{"formula": "amorphous SiO2 with 4.1 OH/nm²", "case": "Mo(CO)6 adsorbed on a full inhibitor layer of trimethoxy(propyl)silane (bound by Si(nPr)(OMe)3 + H* → SiC5H13O2* + CH4O; 2.8 per nm²), in-plane cell area 1.45 nm²", "xc": "transition-state theory on ωB97M-V//r2SCAN+rVV10", "remark": "not checked against measurements; one patch of a glass that a learned potential made; the slab has a lower form; with estimated vibrations", "Arrhenius activation energy for molecular desorption (250 °C) [eV]": 0.37, "150 °C rate constant for desorption as the intact molecule, as log10(k/s⁻¹)": 12.0, "250 °C rate constant for desorption as the intact molecule, as log10(k/s⁻¹)": 12.9}
{"formula": "bare amorphous HfO2", "case": "aniline adsorbed, 1.19 nm² cell", "xc": "transition-state theory on optB88-vdW//r2SCAN+rVV10", "remark": "not checked against measurements; one patch of a glass that a learned potential made", "Arrhenius activation energy for molecular desorption (250 °C) [eV]": 1.96, "150 °C rate constant for desorption as the intact molecule, as log10(k/s⁻¹)": -5.2, "250 °C rate constant for desorption as the intact molecule, as log10(k/s⁻¹)": -0.7, "350 °C rate constant for desorption as the intact molecule, as log10(k/s⁻¹)": 2.3, "450 °C rate constant for desorption as the intact molecule, as log10(k/s⁻¹)": 4.5}
{"formula": "bare TiN(100) surface", "case": "MoCl5 adsorbed on a full inhibitor layer of methanethiol (bound by MeSH → CH3S* + ½ H2; 6.2 per nm²), in-plane cell area 1.78 nm²", "xc": "transition-state theory on rev-vdW-DF2//r2SCAN+rVV10", "remark": "not checked against measurements; it binds more strongly between the inhibitors; its electronic state is in doubt; the adsorbed precursor is ionized, so this holds only at about one per cell; with estimated vibrations", "Arrhenius activation energy for molecular desorption (400 °C) [eV]": 1.00, "250 °C rate constant for desorption as the intact molecule, as log10(k/s⁻¹)": 7.2, "400 °C rate constant for desorption as the intact molecule, as log10(k/s⁻¹)": 9.4, "550 °C rate constant for desorption as the intact molecule, as log10(k/s⁻¹)": 10.7}
{"formula": "amorphous Al2O3 with 7.2 OH/nm²", "case": "HfCl4 adsorbed on a full inhibitor layer of ethanol (bound by EtOH + OH* → C2H5O* + H2O; 5.4 per nm²), in-plane cell area 1.11 nm²", "xc": "transition-state theory on optB88-vdW//r2SCAN+rVV10", "remark": "not checked against measurements; one patch of a glass that a learned potential made; the slab has a lower form; with estimated vibrations", "Arrhenius activation energy for molecular desorption (250 °C) [eV]": 0.89, "150 °C rate constant for desorption as the intact molecule, as log10(k/s⁻¹)": 6.4, "250 °C rate constant for desorption as the intact molecule, as log10(k/s⁻¹)": 8.5, "350 °C rate constant for desorption as the intact molecule, as log10(k/s⁻¹)": 9.8}
{"formula": "amorphous Si3N4 surface with 4.3 NH2 nm⁻² and 4.3 NH nm⁻²", "case": "tetrakis(dimethylamido)hafnium adsorbed on a full inhibitor layer of CF3COOH (bound by CF3COOH + NH2* → C2O2F3* + NH3; 3.4 per nm²), less one molecule per cell,, in-plane cell area 1.16 nm²", "xc": "transition-state theory on HSE06-D3(BJ)//r2SCAN+rVV10", "remark": "not checked against measurements; one patch of a glass that a learned potential made; the slab has a lower form; with estimated vibrations", "Arrhenius activation energy for molecular desorption (250 °C) [eV]": 0.64, "150 °C rate constant for desorption as the intact molecule, as log10(k/s⁻¹)": 11.4, "250 °C rate constant for desorption as the intact molecule, as log10(k/s⁻¹)": 12.9}
{"formula": "bare Ru(0001)", "case": "CF3COOH adsorbed, 1.01 nm² cell", "xc": "transition-state theory on r2SCAN+rVV10", "Arrhenius activation energy for molecular desorption (250 °C) [eV]": 1.36, "log10 of the frequency factor for molecular desorption in s⁻¹ at 250 °C": 18.3, "150 °C rate constant for desorption as the intact molecule, as log10(k/s⁻¹)": 2.0, "250 °C rate constant for desorption as the intact molecule, as log10(k/s⁻¹)": 5.2, "350 °C rate constant for desorption as the intact molecule, as log10(k/s⁻¹)": 7.3, "450 °C rate constant for desorption as the intact molecule, as log10(k/s⁻¹)": 8.7}
{"formula": "Cu native-oxide surrogate, Cu2O(100) with 5.6 bridging OH per square nanometer", "case": "bis(ethylcyclopentadienyl)ruthenium adsorbed on a full inhibitor layer of butanethiol (bound by BuSH + OH* → C4H9S* + H2O; 5.6 per nm²), less one molecule per cell,, in-plane cell area 1.43 nm²", "xc": "transition-state theory on HSE06-D3(BJ)//r2SCAN+rVV10", "remark": "not checked against measurements; with estimated vibrations", "Arrhenius activation energy for molecular desorption (250 °C) [eV]": 0.56, "150 °C rate constant for desorption as the intact molecule, as log10(k/s⁻¹)": 11.5, "250 °C rate constant for desorption as the intact molecule, as log10(k/s⁻¹)": 12.8}
{"formula": "clean (110) surface of molybdenum", "case": "MoOCl4 adsorbed on a full inhibitor layer of butylphosphonic acid (bound by BuPO3H2 → PC4H10O3* + ½ H2; 5.9 per nm²), in-plane cell area 1.54 nm²", "xc": "transition-state theory on optB88-vdW//r2SCAN+rVV10", "remark": "not checked against measurements; each molecule is taken to wait as the bound ion; the adsorbed precursor is ionized, so this holds only at about one per cell; with estimated vibrations", "Arrhenius activation energy for molecular desorption (400 °C) [eV]": 1.69, "250 °C rate constant for desorption as the intact molecule, as log10(k/s⁻¹)": 0.2, "400 °C rate constant for desorption as the intact molecule, as log10(k/s⁻¹)": 3.9, "550 °C rate constant for desorption as the intact molecule, as log10(k/s⁻¹)": 6.2}